DFT results

Compound  Method  Remark  Segregation-corrected activation energy difference, Qgb + E_seg − Q_bulk (easiest direction) [eV]
germanium grain-boundary diffusion along the CSL Σ5 (310)[001] symmetric tilt boundary in face-centred cubic gold  RPBE  the same calculation in r2SCAN missed its lab check  -0.45